First-principles data

Q: What does r²SCAN give for a Zn atom (bonded to 4 O; 3.74 Å from the defect) at an O vacancy holding one H (charge -1; as H on metal; the missing O was bonded to 1 Ga and 2 Zn; nearest metals Zn at 1.9 Å, Ga at 2.0 Å, Zn at 2.1 Å, Ga at 2.6 Å and Zn at 2.9 Å) in non-crystalline InGaZnO4 (remark: not checked against measurements; a learned potential made the glass; metals trap two of the electrons, and in HSE06 such forms are almost never as stable as charge +1; includes a lasting rearrangement of the glass; without the cell's charged background, about 0.2 eV higher per unit of positive charge; with the core hole its sign may differ)?
A: The initial-state Zn 1s core-level shift (CLS) from the mean Zn binding energy in the defect-free film is 0.20 eV and the Zn 1s BE shift (initial state only, same atom, defective minus pristine) is 0.19 eV.